Simulation summary

We ran r²SCAN on trigonal PtCs2F6 in P-3m1 (at 300 K) and found that its ω at 50% κ_ph accumulation (100 nm grains) is 39 cm-1 and its ω at 90% κ_ph accumulation (100 nm grains) is 76 cm-1.

When cubic Co3O4 in Fd-3m (at 600 K) is calculated with r2SCAN+U, the ω at 50% κ_ph accumulation (100 nm grains) is 132 cm-1 and the ω at 90% κ_ph accumulation (100 nm grains) is 320 cm-1.